{"compound": "CaSiTeO6", "space_group": "P2_1/c", "method": "Boltzmann equation in the hybrid HSE06", "relative coherence contribution to the lattice thermal conductivity at room temperature (BTE, HSE06) [%]": 19.70, "κL anisotropy (max/min) at room temperature from the HSE06 phonon BTE": 1.31, "κL along the lowest-κ direction at room temperature (HSE06, BTE) [W/m·K]": 2.36, "mode-averaged relative phonon linewidth ⟨Γ/ω⟩ (HSE06 + BTE, 300 K) [%]": 2.44, "average lattice thermal conductivity at room temperature (HSE06) [W/m·K]": 2.7}